[r2SCAN meta-GGA] o-hafnium(IV) oxide [Pca21], La_Hf, N↑ − N↓ equivalent to 2 μB at q = +1 and 1 μB at q = 0, higher-lying local minimum at q = 0 (remark: the same atoms are lower as another defect; the host itself traps this carrier about as well; this method missed its lab check): (0/+) CTL above the VBM = 0.03 eV, (0/+) CTL below the CBM = 4.91 eV
[PBEsol (partly with r²SCAN force constants) + T-matrix and Boltzmann transport] zinc-blende gallium monoarsenide [F-43m], B_i, q = -1, defect density 1×10²⁰ cm⁻³, without phonon-carrier scattering (remark: the same calculation in r2SCAN missed its lab check on dopants that give free carriers; the defect's scattering is probably a little low; from a small supercell, whose images affect the defect strongly): lattice thermal conductivity κL at 200 K = 17.4 W m⁻¹ K⁻¹, lattice thermal conductivity κL at 400 K = 10.8 W m⁻¹ K⁻¹, lattice thermal conductivity κL at 600 K = 8.08 W m⁻¹ K⁻¹
[HSE06 hybrid DFT] alpha-diantimony tritelluride, Pd_i: distance between Pd and its nearest neighbor Te in the 0 charge state = 2.84 angstrom
[PBEsol on r²SCAN geometries] an extra Ir atom in hydrogenated amorphous silicon carbonitride (SiCN:H) with 21% H, charge +3, Fermi level at mid-gap, mean over cells' lowest sites (remark: not checked against measurements; the glass is a bond-switching model; the guest binds to a flaw of the glass in some cells): heat of solution relative to bulk Ir = 3.00 eV, insertion energy relative to an isolated Ir atom = -5.38 eV
[r²SCAN molecular dynamics] β-Si3N4(0001) with 6.0 nm⁻² surface Si–H species and 6.0 nm⁻² NH, one impact of a neutral 25 eV Ar atom, incidence along the surface normal, impact parameter 0.10 Å with respect to H at height 0.6 Å and 0.53 Å with respect to N at depth 0.2 Å, surface temperature 0 K, depth counted downward from the top host atom (remark: one trajectory, not a mean): projectile kinetic energy at 1.2 fs = 25.03 eV, projectile kinetic energy at 7.1 fs = 24.95 eV, projectile kinetic energy at 13 fs = 23.97 eV, projectile kinetic energy at 19.8 fs = 17.63 eV, projectile kinetic energy at 26.2 fs = 9.62 eV, projectile kinetic energy at 28.6 fs = 7.24 eV
[DFT (PBEsol)] α-quartz SiO2(0001) with 9.7 geminal silanols per nm², band of the Si-O stretch of OH bonded to Si (mixed with the antisymmetric Si-O stretch of OH bonded to Si; the higher in wavenumber of 2 such; 3 modes per cell) at the reacting site after the step O-H* + HfCl4 → O-HfCl3* + HCl, 1.4 nm² cell (remark: not checked against measurements; the product may have lower forms; rough, from few k-points): total in-plane IR intensity per cell (both components added) = 1200 km/mol
[optB86b-vdW on r²SCAN geometries] W2C [P-31m], Ge on W's site, rich limits set by the pure elements or spontaneous vacancies, ignoring other compounds (remark: not checked against measurements): dissolution energy of Ge from bulk Ge (W-rich) = 2.85 eV, dissolution energy of Ge from bulk Ge (C-rich) = 2.77 eV
[r²SCAN+rVV10] clean GaAs(110), reaction PH3(g) → PH2* + H* (dissociative adsorption; PH2 goes to the Ga atom and H to the N atom) at two bonded surface atoms (bare Ga and bare N), 1.35 nm² cell: QTAIM (Bader) charge of the reacting N atom at the transition state = -1.47 e, QTAIM (Bader) charge of the reacting Ga atom at the transition state = 0.97 e, QTAIM (Bader) charge of the reacting P atom at the transition state = 0.90 e, QTAIM (Bader) charge of the reacting H atom at the transition state = 0.16 e